Simulation summary

Compound  System  Functional  Remark  Minimum bond distance r_min(Ti–N) [Å]  Longest Ti–N bond [Å]  Length of the Ti-Co bond to the adsorbed species [Å]
bare TiN (100) substrate  surface Ti atom (bonded to 5 N, and to Co of the adsorbate; 0.1 Å below the adsorbate-free surface's top heavy atom) beside intact adsorbed CoCp(CO)2, areal coverage of 0.86 per square nanometer  r2SCAN+rVV10  partly dissociated, with a bond stretched by over 18%  2.04  2.18  2.69